When CaZn2(BO3)2 [No. 147] is calculated with r²SCAN+rVV10, the field gradient Vzz (O) is 6.76 ×10²¹ V/m², the field gradient's asymmetry (O) is 0.73, the quadrupole coupling size (O) is 4.18 MHz and the highest NQR line (O) is 1.16 MHz.
We ran r²SCAN on V2IrGa [Immm] and found that its field gradient Vzz (V) is -2.31 ×10²¹ V/m², its field gradient's asymmetry (V) is 0.85, its quadrupole coupling size (V) is 2.90 MHz, its highest NQR line (V) is 0.573 MHz, its field gradient Vzz (Ga) is 4.00 ×10²¹ V/m² and its field gradient's asymmetry (Ga) is 0.41.